Simulation summary

perovskite BaTiO3 with 5 Ba replaced by Ca in a supercell of 8 formula units (one quasi-random cell, stress-free, space group Pmm2, pseudocubic axes a ≤ b ≤ c) was studied in DFT-LDA (remark: not checked against measurements; the perovskite cell's tilts and polarity may come from its cation order; includes local shifts around the defects), where its polar displacement parallel to a averaged over titanium sites equals 0.000 angstrom, its mean Ti polar displacement ⟨u_b⟩ equals 0.000 angstrom and its mean polar displacement Δ_Ti along c equals 0.168 angstrom.
Within r²SCAN on r²SCAN+rVV10 geometries, reacted SF6 (split into F3S (with no bond to the surface) and 3 × F (on Ru)) on (2×2)-O_hcp/Ru(0001) at θ_O = 0.25 (coverage 0.99 per nm²) (remark: other products may be lower) is found to have an adsorbate-modified work function of 5.41 eV.
Mn on Al's site in wurtzite AlN (P63mc) (in its lowest form at each charge) was studied in hybrid DFT (HSE06) (remark: not checked against measurements), where its (0/-) charge transition level above the VBM equals 2.32 eV, its pressure coefficient of ε(0/-1) − E_V equals 22 meV/GPa and its pressure coefficient of the (0/-1) transition level relative to the conduction band, as depth below the CBM equals 22 meV/GPa. As measured, AlN (P63mc) has a defect level above the valence band of 2.6 eV (for Mn, deep acceptor, photoionization absorption bands).
the second intermediate in the aqueous cleavage of the Si-O bond of Si(OH)3-OSi(OH)3 (a cluster model of SiO2) by water (helped by NH4⁺) (3 further explicit waters, etchant at 1 mol/L, associative path; at this point: adduct) was studied in B3LYP-D4/C-PCM, where its r(Si–O_leaving) equals 1.679 angstrom.
Within RPBE//rev-vdW-DF2, CHCHCHC adsorbed on Si-terminated tetragonal WSi2(112) (remark: the same calculation in rev-vdW-DF2 missed its lab check) is found to have a ΔE_form (ref. CH4(g) and H2(g)) of 5.51 eV.
Hf(NEt2)4 adsorbed on amorphous HfO2 with 6.7 OH per nm² (coverage 0.42 per nm², intact) was studied in r²SCAN+rVV10 in VASP (remark: not checked against measurements; one small patch, and a learned potential made the glass; at best metastable, as a reacted form is lower in r2SCAN+rVV10), where its E_ad (negative values indicate attraction to the surface) equals -1.53 eV.
InGaZnO4 (R3m) with Zr on 6.25% of the Ga sites (7.7×10²⁰ cm⁻³) (crystal with Ga and Zn in separate layers, periodic array of neutral dopants, at the undoped r2SCAN lattice, no spin-orbit coupling) was studied in DFT (r2SCAN) (remark: not checked against measurements), where its mean position above E_v of the Zr d level in the conduction band equals 4.86 eV, its onset of the Zr d band within the conduction band, measured from the valence band top equals 4.57 eV, its E_max(Zr d level in CB) − E_v equals 5.09 eV, its Zr d-level occupancy (level in the CB) equals 0.0 % and its fraction of the conduction-band Zr d level localized on Zr equals 57 %.
a 2-atom Pd cluster on bare TiN(111), ending in Ti (lowest form found, unreacted with the surface) was studied in RPBE (remark: the same calculation in r2SCAN+rVV10 missed its lab check; the slab's magnetism may be an artefact; this method wrongly makes the bulk metal magnetic), where its ΔE per atom relative to bulk metal equals -0.95 eV.
a 6-layer stack of H-MoTe2 in AbA BcB CaC AbA BcB CaC stacking (sites lettered from the bottom, anions in capitals) was studied in r²SCAN+rVV10 (remark: not checked against measurements), where its average electrostatic potential at the atoms of layer 2 relative to those of layer 1 (layers numbered from the bottom) equals -44.8 mV, its upward e⁻ transfer (layer 1 → layer 2) equals 1.44 ×10¹² cm⁻², its average electrostatic potential at the atoms of layer 3 relative to those of layer 2 (layers numbered from the bottom) equals -53.1 mV, its upward e⁻ transfer (layer 2 → layer 3) equals 1.57 ×10¹² cm⁻², its average electrostatic potential at the atoms of layer 4 relative to those of layer 3 (layers numbered from the bottom) equals -53.4 mV and its upward e⁻ transfer (layer 3 → layer 4) equals 1.58 ×10¹² cm⁻².
Within DFT (r2SCAN), an O atom (bonded to 4 In; 3.32 Å from the defect) at an O vacancy holding one H (charge -1; as H on metal; the missing O was bonded to 2 In and 1 Ga; nearest metals Ga at 1.9 Å, In at 2.2 Å, In at 2.5 Å, In at 3.5 Å and In at 3.7 Å) in amorphous mixed oxide of indium, gallium and zinc in the atomic proportions 3:1:1 (remark: such values missed their lab check; a learned potential made the glass; it may ionize in a larger cell; metals trap two of the electrons, and in HSE06 such forms are almost never as stable as charge +1) is found to have a ¹⁷O quadrupolar coupling constant C_Q of 2.65 MHz and an electric-field-gradient (EFG) asymmetry η of 0.35.
the reaction BCl2* → BCl* + Cl* on Rh(111) was studied in r²SCAN+rVV10//rev-vdW-DF2 (remark: not checked against measurements; the slab's lower magnetic state isn't used), where its ΔE of reaction with adsorbates at infinite separation equals -1.03 eV.
A C atom (in C3H7ClSi; bonded to 2 H, C and Si) of the adsorbed product of the step O-Si(nPr)Cl2* + H → O-Si(nPr)Cl* + HCl (earlier: Si(nPr)Cl3 binds at O-H and loses Cl as HCl) on α-cristobalite SiO2(101) surface with 4.9 single silanol groups per nm² (coverage 0.61 per nm²) was studied in HSE06 ΔSCF on r²SCAN+rVV10 geometries (remark: its lab check passed, but had no case like this; the product may have lower forms), where its BE(C 1s) relative to E_vac of the surface prior to adsorption (single-line experimental calibration) equals 290.00 eV.
the isolated neutral Ni–Xe diatomic system (lowest electronic state found, positive if the Xe end is positive) was studied in scalar-relativistic r²SCAN, where its electric dipole moment μ(r = 2.2 Å) equals 2.95 D, its electric dipole moment μ(r = 2.4 Å) equals 2.79 D, its electric dipole moment μ(r = 2.6 Å) equals 2.54 D and its electric dipole moment μ(r = 2.8 Å) equals 2.21 D.
cleavage of the FeI(CO)–CO bond in gas-phase FeI(CO)2 was studied in B2GP-PLYP-D3(BJ)//ωB97X-D3(BJ) (remark: not checked against measurements), where its bond dissociation energy D_0 equals 0.57 eV.
Within hybrid DFT (HSE06), Al_Ga defect near the interface between amorphous Al2O3 and the amorphous InGa3Zn2O8 beneath it (0.3 Å into the amorphous InGa3Zn2O8 from interface 1, at a site bonded to 4 O) (remark: one site in one model; shallow levels aren't counted) is found to have an only stable charge state within the gap of amorphous InGa3Zn2O8 of 0.00 e.
the isolated neutral Mn–Au diatomic system (lowest electronic state found, spin-unrestricted) was studied in scalar-relativistic PBE0 (remark: unlike r2SCAN's), where its number of excess majority-spin electrons at a distance of 0.5 Å equals 0.00 and its number of excess majority-spin electrons at a distance of 1.3 Å equals 2.
A Cl atom (bonded to Zr) of intact adsorbed ZrCl4 on adsorbate-free Ir(111) (coverage 0.98 per nm²) was studied in r²SCAN ΔSCF on r²SCAN+rVV10 geometries (remark: not checked against measurements), where its Cl 2p3/2 CLS vs. Zr-bonded Cl in gas-phase ZrCl4 (WF of the adsorbate-free surface added) equals -2.43 eV, its Cl 2p3/2 XPS shift due to initial-state effects, relative to Zr-bound Cl in ZrCl4 vapor, after adding the work function of the surface without adsorbate equals -0.53 eV and its final-state effect on the Cl 2p3/2 core-electron binding energy shift from Cl bonded to Zr in gaseous ZrCl4, with energy scales aligned by adding the adsorbate-free surface's work function equals -1.90 eV.
Ti-substituted Pbca Hf0.5Zr0.5O2 (antipolar orthorhombic), Ti/(all cations) = 6.25% (clamped to the polar phase's (001) plane at +1% biaxial strain, in its own lowest orientation, one quasi-random Hf15Zr15Ti2O64 cell) was studied in DFT-LDA (remark: not checked against measurements), where its shortest edge length of the pseudo-cubic unit cell equals 4.910 angstrom, its b_pc (a_pc ≤ b_pc ≤ c_pc) equals 5.026 angstrom and its longest edge of the pseudocubic cell equals 5.237 angstrom.
the gas-phase reaction Ge(OEt)4 + NH3 → Ge(NH2)(OEt)3 + EtOH was studied in ωB97M(2)//PBE0-D3(BJ) (remark: not checked against measurements; the barrier from the reactants' complex may be much higher), where its one-step enthalpic barrier at 298 K, measured from the isolated reactants equals 75.7 kJ mol⁻¹.
Within DFT (r2SCAN), La2O3 (lanthanum oxide) (P-3m1) (A-type structure, in shear on (11-20) along [0001], other stresses relaxed) (remark: the indices depend on the axes' setting, which may be turned 180° about c from the usual one) is found to have a shear force per unit deformed area at 1.4% shear strain of 0.56 GPa, a shear force per unit deformed area at 3.5% shear strain of 1.41 GPa, a shear force per unit deformed area at 7% shear strain of 2.78 GPa, a shear force per unit deformed area at 10.5% shear strain of 4.00 GPa, a shear force per unit deformed area at 14% shear strain of 4.94 GPa and a shear force per unit deformed area at 17.5% shear strain of 5.54 GPa.
the reaction Ir(cod)* → Ir(cyclo[CCH2CH2CHCHCH2CH2CH])* + H* on Si-terminated IrSi(011) (axes b < a < c) (cod: 1,5-cyclooctadiene) was studied in rev-vdW-DF2 (remark: this method puts whole depositions too far uphill), where its ΔE of reaction with adsorbates at infinite separation equals 0.27 eV.
Within RPBE//rev-vdW-DF2, SiH2Cl2 adsorbed on Ni-terminated δ-Ni2Si(100) (axes b < a < c) precovered with 2.9 PF3 per nm² (1.05 nm² cell) (remark: the same calculation in rev-vdW-DF2 missed its lab check on clean surfaces; the layer rearranges into a higher form than its reference, and a lower one may exist; it may split as it lands) is found to have an adsorption energy, with more negative values meaning stronger binding of -0.36 eV and an adsorption energy relative to that on the clean surface (positive = destabilized) of 0.66 eV.
An O vacancy (charge +1; the missing O was bonded to 1 In and 2 Ga; nearest metals Ga at 1.9 Å, In at 2.2 Å, Ga at 2.6 Å, Zn at 3.2 Å and Zn at 3.3 Å) in reduced-density amorphous InGaZnO4 (ρ = 4.75 g cm⁻³) was studied in HSE06 on r²SCAN geometries (remark: not checked against measurements; a learned potential made the glass; this form is never the stable one in HSE06), where its standard deviation of the complete electron paramagnetic resonance line shape from hyperfine coupling to indium, gallium and hydrogen nuclei equals 116.7 mT, its overall ESR hyperfine broadening from In, Ga and H nuclei (standard deviation σ, single dominant nucleus excluded) equals 51.1 mT and its participation ratio (PR) of the spin density as a fraction of a roughly 170-atom cell equals 0.049.
A native aluminum interstitial in Al-Ca compound Al2Ca (Fd-3m) was studied in DFT (r2SCAN) (remark: this method missed its lab check on diffusion in compounds), where its migration energy barrier equals 0.17 eV, its activation enthalpy of diffusion, ΔH_f + ΔH_m, at stoichiometry and 300 °C equals 3.18 eV and its diffusion barrier with the lowest metastable state along the pathway as the energy zero equals 0.06 eV.